Computed values

CsAgMnF6 (F-43m)
functional: r2SCAN+U
density ρ: 4.36 g/cm3

Hf3GeO7 (R3m)
functional: DFT (PBE)
density ρ: 9.25 g/cm3
decomposition energy (negative if stable): 140 meV atom⁻¹
cohesive energy of the solid: 6.99 eV atom⁻¹